{"compound": "FeAuZn", "space_group": "P4/nmm, #129", "method": "HISS", "density of states within about 0.4 eV of the Fermi level [states/eV per atom]": 0.298, "spin polarisation near the Fermi level [%]": -25.66, "largest spin moment on one atom [μB]": 3.234}